{"formula": "Pd₂RbTl₉", "sg": "No. 191", "xc": "DFT (r2SCAN)", "net moment [μB per atom]": 0.00}
{"formula": "Ag₂In₃Sr", "sg": "No. 12", "xc": "DFT (r2SCAN)", "net moment [μB per atom]": 0.00}
{"formula": "Ge₂Ni₃Zr", "sg": "No. 12", "xc": "r2SCAN+rVV10", "remark": "the magnetic order is undecided", "net moment [μB per atom]": 0.00}
{"formula": "Bi₂Mg₂Yb", "sg": "No. 164", "xc": "r2SCAN+rVV10", "net moment [μB per atom]": 0.00}
{"formula": "corundum-type Mg₄O₉Ta₂", "sg": "No. 165", "xc": "r2SCAN+rVV10", "net moment [μB per atom]": 0.00}
{"formula": "PtSr₄", "sg": "No. 64", "xc": "r2SCAN+rVV10", "net moment [μB per atom]": 0.00}
{"formula": "BCeN", "sg": "No. 63", "xc": "DFT (r2SCAN)", "remark": "the magnetic order is undecided", "net moment [μB per atom]": 0.00}
{"formula": "Be₂CdSe₃", "sg": "No. 36", "xc": "r2SCAN+rVV10", "net moment [μB per atom]": 0.00}
{"formula": "AlGeSe₃", "sg": "No. 162", "xc": "r2SCAN+D4", "net moment [μB per atom]": 0.00}
{"formula": "SrPdCuAl5", "sg": "P4mm", "xc": "DFT (r2SCAN)", "net moment [μB per atom]": 0.00}
{"formula": "Gd2Ni7", "sg": "R-3m", "xc": "DFT (r2SCAN)", "net moment [μB per atom]": 1.39, "measured": "Gd2Ni7 (phase not stated): saturation moment per atom 1.406 μB"}
{"formula": "Fe₃SiV₂", "sg": "No. 141", "xc": "DFT (r2SCAN)", "net moment [μB per atom]": 0.97}
{"formula": "MoI3", "sg": "P63/mcm", "xc": "r2SCAN+U+rVV10", "net moment [μB per atom]": 0.00}
{"formula": "TlTaO4", "sg": "P2/c", "xc": "r2SCANh", "net moment [μB per atom]": 0.00}
{"formula": "Pm2Mg3Hg3", "sg": "R3m", "xc": "DFT (r2SCAN)", "remark": "4f moments left out", "net moment [μB per atom]": 0.00}
{"formula": "Na5Co3F12", "sg": "P-62m", "xc": "r2SCAN+U", "remark": "the magnetic order is undecided", "net moment [μB per atom]": 0.50}
{"formula": "Ba₄C₂CuLiO₁₀", "sg": "No. 121", "xc": "hybrid DFT (HSE06)", "net moment [μB per atom]": 0.00}
{"formula": "Ba₈Ga₈O₁₉", "sg": "No. 12", "xc": "DFT (r2SCAN)", "net moment [μB per atom]": 0.00}
{"formula": "BiCu3Co4O12", "sg": "Im-3", "xc": "r2SCAN+U+rVV10", "net moment [μB per atom]": 0.00}
{"formula": "FeMg₂O₈Ta₂", "sg": "No. 15", "xc": "r2SCAN+U", "remark": "the magnetic order is undecided", "net moment [μB per atom]": 0.31}
{"formula": "Tb₅Te₄Zn", "sg": "No. 12", "xc": "r2SCAN+rVV10", "remark": "4f moments left out", "net moment [μB per atom]": 0.00}
{"formula": "Sn8Te7Se", "sg": "R3m", "xc": "DFT (r2SCAN)", "net moment [μB per atom]": 0.00}
{"formula": "Co₃Ge₂Mn", "sg": "No. 164", "xc": "DFT (r2SCAN)", "net moment [μB per atom]": 1.04}
{"formula": "pyrochlore cadmium pyrotantalate", "xc": "DFT (r2SCAN)", "net moment [μB per atom]": 0.00}